First-principles data

Crystal; Space group; System; Method; Remark; Result
OH-terminated amorphous InGaZnO4 (6.9 OH nm⁻²); -; N atom (bonded to 2 C and Si) of intact adsorbed SiH(NMe2)3, coverage 0.86 per nm²; r2SCAN ΔSCF on r2SCAN+rVV10 geometries; "not checked against measurements; one small patch, and a learned potential made the glass; the surface is metastable, as it has a lower form; at best metastable, as a reacted form is lower"; "ΔEB(N 1s) relative to gas-phase 3DMAS (N bound to 2 C and Si) -1.03 eV; N 1s XPS binding energy shift due to initial-state effects, relative to N attached to 2 C and Si in 3DMAS vapor -0.10 eV; final-state (screening) part of the N 1s shift (relative to N bonded to 2 C and Si in gaseous SiH(NMe2)3) -0.93 eV"
(101) face of alpha-cristobalite SiO2 carrying 4.9 hydroxyls per square nanometre as single silanols; -; "N atom (in C6H19N3Sb; bonded to 2 C and Sb; accepting an H bond from O) of reacted Sb(NMe2)3 (turned into C6H19N3Sb (with H from the slab, on O)), coverage 0.61 per nm²"; r2SCAN ΔSCF on r2SCAN+rVV10 geometries; "not checked against measurements; other products may be lower; less sure, as electrons probably drifted into a level that the hole pulls down"; "core-level N 1s binding-energy shift (relative to N bonded to 2 C and Sb in gaseous Sb(NMe2)3) 0.76 eV; final-state (screening) part of the N 1s shift (relative to N bonded to 2 C and Sb in gaseous Sb(NMe2)3) -0.56 eV"
bare, unpassivated (10-10) GaN; -; "N atom (bonded to 2 H and C, and to Ga of the surface; donating an H bond to N) of intact adsorbed aniline, coverage 1.01 per nm²"; PBEsol ΔSCF on r2SCAN+rVV10 geometries; not checked against measurements; N 1s core-level shift with respect to N bound to 2 H and C in gaseous aniline 0.42 eV
amorphous HfO2 capacitor with TiN(001) electrodes and 5.2 excess O atoms per nm²; -; "N atom (bonded to 5 Ti at 2.04 to 2.15 Å; 3.5 Å from the defect's centre; in the electrode's outer plane) at Si on Hf's site (3.1 Å into the amorphous HfO2 from the electrode's outer plane) in a stack"; PBEsol ΔSCF on r2SCAN geometries; "atoms' shifts narrowly missed their lab check; one small model of the interface; the stack has a lower, rebuilt form"; "EB(N 1s, with defect) − EB(N 1s, same atom without defect) -0.19 eV; initial-state contribution to the N 1s core-level shift relative to the same atom without the defect -0.22 eV; ΔEB^final(N 1s), screening term only, vs. the same atom without the defect 0.03 eV"
β-Si3N4; P63/m; Mg on Si's site next to O on N's site, charge -1, on the N site with 3 Si at 1.73 Å, atom: N with 2 Si at 1.65 Å and 1 Mg at 1.93 Å, 1.9 Å from the defect; r2SCAN ΔSCF; such values missed their lab check; "ΔEB(N 1s) relative to the same site in the perfect lattice -2.14 eV; N 1s binding energy minus its site-averaged value in the defect-free lattice -2.04 eV; initial-state term of ΔEB(N 1s) (defective minus perfect crystal, same site) -2.17 eV; final-state contribution to the N 1s core-level shift relative to the same site in the perfect crystal 0.03 eV"
sapphire (Al2O3); -; N–vacancy complex (N_O–V_O), charge -1, atom: N with 4 Al at 1.82 to 1.88 Å, part of the defect; PBEsol ΔSCF on r2SCAN geometries; such values missed their lab check; N 1s core-level shift with respect to N_O in the -1 charge state 0.17 eV
clean m-HfO2(-111); -; "N atom (bonded to 3 H, and to Hf of the surface; donating an H bond to O) of intact adsorbed NH3, coverage 0.76 per nm²"; PBEsol ΔSCF on r2SCAN+rVV10 geometries; not checked against measurements; N 1s CLS relative to N coordinated to 3 H in an isolated NH3 molecule 0.10 eV
bare (100)-oriented silicon surface with asymmetric dimers in a primitive (2×2) pattern; -; "N atom (bonded to 2 C and Ti; one of 2 alike) of intact adsorbed Ti(NMe2)4, coverage 0.85 per nm²"; HSE06 ΔSCF on r2SCAN+rVV10 geometries; "not checked against measurements; partly dissociated, with a bond stretched by over 18%"; N 1s BE shift (ref. N bonded to 2 C and Ti in TDMAT gas) 0.26 eV